{"compound": "HgIn4P4S", "space_group": "R3m", "method": "r²SCAN+rVV10", "calculated density [g/cm3]": 5.31, "E_hull (compound itself excluded from the hull) [meV per atom]": 26, "E_coh [eV per atom]": 3.20}
{"compound": "SiS2", "space_group": "P-4m2, tetragonal", "method": "DFT (r2SCAN)", "calculated density [g/cm3]": 2.29, "E_hull (compound itself excluded from the hull) [meV per atom]": 78, "E_coh [eV per atom]": 4.21, "experiment": "SiS2 (Ibam): cohesive energy = 4.21 eV per atom (heats of formation); SiS2 (orthorhombic, Ibam): density = 2.02 g/cm³"}
{"compound": "HfCrB4", "space_group": "Cmmm", "method": "DFT (PBE)", "calculated density [g/cm3]": 8.50, "E_hull (compound itself excluded from the hull) [meV per atom]": 35, "E_coh [eV per atom]": 6.60, "density of states at the Fermi level [per eV per atom]": 0.30}
{"compound": "Bi2ZnO3Cl2", "space_group": "Pnma, orthorhombic", "method": "r²SCAN+D4", "calculated density [g/cm3]": 6.45, "E_hull (compound itself excluded from the hull) [meV per atom]": 101}
{"compound": "La3YSnSe3", "space_group": "Pm-3m, cubic", "method": "r²SCAN+rVV10", "calculated density [g/cm3]": 6.15, "E_hull (compound itself excluded from the hull) [meV per atom]": 94, "E_coh [eV per atom]": 5.41, "density of states at the Fermi level [per eV per atom]": 0.49}
{"compound": "LiAuS", "space_group": "Fddd, orthorhombic", "method": "r²SCAN+D4", "calculated density [g/cm3]": 6.97, "E_hull (compound itself excluded from the hull) [meV per atom]": -8}
{"compound": "barium monoferrite (BaFe2S4)", "method": "DFT (r2SCAN)", "calculated density [g/cm3]": 3.90, "E_hull (compound itself excluded from the hull) [meV per atom]": 9, "E_coh [eV per atom]": 4.48}
{"compound": "NaInPb6", "space_group": "P-6m2, hexagonal", "method": "DFT (r2SCAN)", "calculated density [g/cm3]": 9.61, "E_hull (compound itself excluded from the hull) [meV per atom]": 24, "E_coh [eV per atom]": 2.61, "density of states at the Fermi level [per eV per atom]": 0.46}
{"compound": "Sc3Rh4In", "space_group": "Im-3m, cubic", "method": "DFT (r2SCAN)", "calculated density [g/cm3]": 8.39, "E_coh [eV per atom]": 5.54, "density of states at the Fermi level [per eV per atom]": 0.234}
{"compound": "ScTaN2", "space_group": "P63/mmc", "method": "DFT (r2SCAN)", "calculated density [g/cm3]": 9.83, "E_coh [eV per atom]": 7.26}
{"compound": "VOBr", "space_group": "Pmmn, orthorhombic", "method": "r²SCAN+rVV10", "calculated density [g/cm3]": 4.54, "E_hull (compound itself excluded from the hull) [meV per atom]": 16, "E_coh [eV per atom]": 5.09, "experiment": "density = 4.53 g/cm³ (X-ray density)"}
{"compound": "Rb6Hg3Ge4O12", "space_group": "P1, triclinic", "method": "DFT (r2SCAN)", "calculated density [g/cm3]": 5.45, "E_hull (compound itself excluded from the hull) [meV per atom]": 46, "E_coh [eV per atom]": 3.80}
{"compound": "Mo3Rh", "space_group": "Pm-3n", "method": "DFT (r2SCAN)", "calculated density [g/cm3]": 10.67, "E_hull (compound itself excluded from the hull) [meV per atom]": 111, "E_coh [eV per atom]": 5.57, "density of states at the Fermi level [per eV per atom]": 1.31}
{"compound": "BaIn", "space_group": "Pm-3m", "method": "DFT (r2SCAN)", "calculated density [g/cm3]": 5.40}
{"compound": "KHgSbSe3", "space_group": "P213, cubic", "method": "DFT (r2SCAN)", "calculated density [g/cm3]": 4.38, "E_hull (compound itself excluded from the hull) [meV per atom]": 14, "E_coh [eV per atom]": 2.53}
{"compound": "HoIn", "space_group": "Pm-3m, cubic", "method": "DFT (r2SCAN)", "calculated density [g/cm3]": 9.00, "E_hull (compound itself excluded from the hull) [meV per atom]": 9, "density of states at the Fermi level [per eV per atom]": 0.46}